{"compound": "InAl2P3", "space_group": "P3m1, trigonal", "system": "under -2.4% of biaxial strain in the (0001) plane ({111} on the underlying cubic axes)", "method": "PBE0", "calculated widest band gap in the vicinity of the Fermi level [eV]": 2.370, "calculated energy gap between occupied and unoccupied states [eV]": 2.370}
{"compound": "Ga2Al2P3As", "space_group": "R3m", "system": "(11-20) surface, 9.8 Å film", "method": "DFT (LDA)", "remark": "doubtful: it includes the strain energy of another functional's geometry", "γ_surf [J m-2]": 0.98}